DFT results

[DFT-r2SCAN] Si dangling bond back-bonded to two Si and one O near the HfSiO4/Si(001) interface, 0.7 Å into the Si from interface 1, the upper (001) face of Si against HfSiO4, total charge +1, reaction: Si-H → bare Si + H in a nearby bond (remark: one path at one site in one model; the same calculation in HSE06 missed its lab check): E_a,rev = 0.80 eV
[HSE06-D3(BJ)//r2SCAN+rVV10 with a ωB97M-V cluster correction] Si(100)-(2×1), with one H on each dimer atom, etch step I(g) → I (on its neighbour Si and a further Si), with the surface's Si-Si parted (the first reaction of I• near the Si-Si back bond of (*Si)2(*SiH)SiI), 1.18 nm² cell (remark: r2SCAN+rVV10 missed its lab check on barriers; a barrierless path may exist; a lower path may exist; another bond may react more easily; semilocal DFT tends to lower or remove radicals' barriers; the saddle may be that of another motion): reverse reaction barrier = 0.22 eV
[DFT-HSE06] C dangling bond back-bonded to three Si atoms near the interface of SiO2 on the polar faces of 4H-SiC (model 2), 0.8 Å into the 4H-SiC from interface 2, the C face, (000-1), of 4H-SiC against SiO2, total charge 0, reaction: C• + H2 → C-H + H (remark: one path at one site in one model; this method missed its lab check): E_a,rev = 0.27 eV
[HISS] SiO2 on Si(001) (model 2), Si dangling bond (backed by three Si, a centre of the Pb family) near the interface, 1.1 Å into the Si from interface 1, total charge +1, reaction: Si-H → bare Si + H in a nearby bond (remark: one path at one site in one model; the same calculation in HSE06 missed its lab check): E_a,rev = 0.85 eV
[LC-ωPBE] Ge dangling bond back-bonded to two Ge and one O near the GeO2/Ge(001) interface, 0.9 Å into the Ge from interface 1, total charge 0, reaction: Ge• + HF → Ge-F + H (remark: one path at one site in one model; a route with other bond changes is lower; the path isn't fully converged; the climb out of an intermediate well exceeds this barrier; more than one step, with one saddle converged; the path dips below its end; not checked against measurements): E_a,rev = 0.31 eV
[HSE06-D3(BJ)//r2SCAN+rVV10] otherwise H-terminated Ge(001)-(2×1), reaction Br* + H* → HBr(g) (recombinative desorption) at facing atoms of two dimer rows (Ge-Br and Ge-H), surface supercell of 2.56 nm² (remark: r2SCAN+rVV10 missed its lab check on barriers; a spin crossing wasn't calculated; its electronic state is in doubt): E_a,rev (from adsorbed products) = 0.01 eV, overall activation energy, largest rise from any state to a later one, with desorption included = 2.65 eV
[DFT-r2SCAN] a Si dangling bond (backed by three Si) near the interface of SiO2 on Si0.75Ge0.25(001) strained to Si, 0.8 Å into the Si0.75Ge0.25 from interface 2, total charge 0, reaction: Si-F → bare Si + F in a nearby bond (remark: one path at one site in one model; the bonds that change differ from those named; the products have a lower arrangement; a lower spin state wasn't relaxed; not checked against measurements): E_a,rev = 0.24 eV, reaction energy = 2.22 eV
[RPBE//r2SCAN+rVV10] hydroxylated (0001) surface of α-Al2O3 with a bridging OH density of 15.3 nm⁻², reaction O-AlMe(OiPr)* + O3 → O-Al(OiPr)(OOOMe)* (oxidant's insertion; following O-H* + AlMe2(OiPr) → O-AlMe(OiPr)* + CH4; the grafted Al is bonded to one O and one OH of the surface), surface supercell of 1.37 nm² (remark: not checked against measurements; a barrierless path may exist; a higher saddle may lie on the way; a lower path may exist; its electronic state is in doubt; one determinant describes ozone poorly; the saddle covers only a later part of the step; the saddle covers only part of the step; the saddle may be that of another motion): E_a,rev = 2.04 eV
[RPBE//r2SCAN+rVV10] clean (001) surface of anatase TiO2, etch step Cl2(g) → Cl (on 1 O and 1 Ti) + Cl (on 1 Ti), with the surface's Ti-O parted (Cl2 breaking its Cl-Cl bond), cell area 1.28 nm² (remark: not checked against measurements; a higher saddle may lie on the way; a lower path may exist; the saddle covers only a later part of the step; the saddle covers only part of the step; the surface is metastable, as it has a lower form): reverse reaction barrier = 0.27 eV
[r2SCAN+rVV10] O-vacancy defect near the Hf0.5Zr0.5O2(100) (orthorhombic)/Al2O3 (amorphous) interface, 5.9 Å into the orthorhombic Hf0.5Zr0.5O2 from interface 1, total charge 0, reaction: among the atoms of the O vacancy + H2, a step that breaks Zr-H and Hf-H and forms Hf-H (remark: one path at one site in one model; a more direct path may be much lower; a doubtful saddle; no saddle lies above both ends; not checked against measurements): E_a,rev = 0.84 eV
[RPBE//r2SCAN+rVV10] a-SiO2 with F at an areal density of 4.1 × 10¹⁴ cm⁻², etch step (*O)2SiF2 + HF(g) + H2O(g) → (*O)SiF3 + *OH + H2O(g) (HF breaking the Si-O back bond, with H2O as the proton's relay; once the site has reacted with 1 HF), central Si with r(Si–F) = 1.56, 1.57 Å and r(Si–O) = 1.60, 1.60 Å before reaction, scissile bond 1.60 Å, A_cell = 1.45 nm² (remark: r2SCAN+rVV10 missed its lab check on barriers; a barrierless path may exist; a higher saddle may lie on the way; one patch of a glass that a learned potential made; one site of one small amorphous model; the saddle covers only a later part of the step; the saddle covers only part of the step; the surface is metastable, as it has a lower form): E_a,rev (from adsorbed products) = 0.79 eV
[r2SCAN+rVV10] Si dangling bond with one Ge and two O back-bonds close to the interface between a SiO2 overlayer and Ge(001), 1.1 Å into the amorphous SiO2 from interface 2, total charge 0, reaction: Si• + H2 → Si-H + H (remark: one path at one site in one model; the bonds that change differ from those named; the released atom ends up bonded, not free; an end point may not be fully relaxed; the same calculation in HSE06 missed its lab check): E_a,rev = 1.39 eV
[RPBE//r2SCAN+rVV10] GaN(0001) with three Cl for every four top Ga atoms, ligand transfer Cl* + Hhfac → hfac* + HCl, which hands hfac to a top Ga atom (originally bonded to 3 N and 2 Cl), cell area 1.05 nm² (remark: r2SCAN+rVV10 missed its lab check on barriers; a higher saddle may lie on the way; a lower path may exist; other bonds change too; the polar slab has an unscreened field): reverse activation barrier relative to the adsorbed products = 0.35 eV
[r2SCAN+rVV10] In dangling bond with two P and one O back bonds near the interface between Al2O3 and In-terminated InP(001), 0.4 Å into the InP from interface 2, the lower cation-terminated (001) face of InP against Al2O3, total charge 0, reaction: In-H + H2O → In-OH + H2 (remark: one path at one site in one model; an end point may not be fully relaxed; not checked against measurements): E_a,rev = 1.23 eV
[RPBE//r2SCAN+rVV10] uncovered monoclinic ZrO2 (001), etch step Br2(g) → Br (on 1 O) + Br (on 2 Zr), with the surface's O-Zr and Zr-O formed, and O-Zr and Zr-O parted (Br2 breaking its Br-Br bond), cell area 1.07 nm² (remark: not checked against measurements; a higher saddle may lie on the way; the saddle covers only a later part of the step; the saddle covers only part of the step; the saddle may be that of another motion; the surface is metastable, as it has a lower form): reverse reaction barrier = 0.37 eV
[HSE06-D3(BJ)//r2SCAN+rVV10] chlorinated m-HfO2(-111), Cl areal density 9.2 × 10¹⁴ cm⁻², ligand transfer Cl* + Al(CH3)3 → CH3* + AlCl(CH3)2, which hands CH3 to a top Hf atom (originally bonded to 4 O and 3 Cl), cell area 1.31 nm² (remark: r2SCAN+rVV10 missed its lab check on barriers; a far lower form of the product probably exists; a lower path may exist; includes the strain of a crowded layer): reverse activation barrier relative to the adsorbed products = 0.82 eV